Simulation summary

* Nd2Rh2Al (space group Cmce): DFT-r2SCAN shear modulus 16 GPa, elastic modulus 46 GPa
* Nb2WRe5N12 (space group Cm): DFT-r2SCAN density 10.96 g/cc, ΔE vs. competing phases 115 meV per atom, energy of cohesion 6.08 eV atom⁻¹, density of states at the Fermi level 0.19 per eV per atom
* Mn₃FeCo₄(1 1 1) surface (space group P4/mmm, No. 123): DFT-r2SCAN γ_surf 2.7 J/m^2
* KMg₂HTe₂ (space group P4/mmm, No. 123), substitutional Sb impurity at the Te site: r2SCAN+rVV10, against HSE06's band edges dopant acceptor ionisation energy from the valence-band edge 1.13 eV, depth of the defect's deepest level from the nearer band edge 1.13 eV
* Li₂La₈Si₆O₂₄(O₂) (space group P-3, No. 147): G₀W₀@r2SCAN calculated E_g,dir − E_g (G0W0, no excitonic effects) 0.04 eV
* MgAl₂Se₄(0001) surface (space group R-3m, No. 166): r2SCAN+rVV10 valence band maximum below the vacuum level 5.2 eV
* silver orthovanadate (space group I-42m, No. 121): DFT-r2SCAN calculated direct gap E_g^dir 1.07 eV
* BeGa₂SiN₄ (space group Pc, No. 7): DFT-r2SCAN density 4.95 g/cc, ΔE vs. competing phases 22 meV per atom, energy of cohesion 5.17 eV atom⁻¹
* Fe₄B₃ (space group Immm, No. 71): DFT-r2SCAN cell volume per atom 9 Å³ per atom
* Li₂Mg₂O₃ (space group R-3m, No. 166): DFT-HSE06 calculated band gap 6.6 eV
* NaLiCa₂Lu₂Si₂O₈F₄ (space group P2₁, No. 4): DFT-r2SCAN cell volume per atom 13 Å³ per atom
* Rb₃Bi₂V₃O₁₂ (space group C2/c, No. 15): DFT-r2SCAN density 5.09 g/cc, ΔE vs. competing phases -27 meV per atom, energy of cohesion 5.02 eV atom⁻¹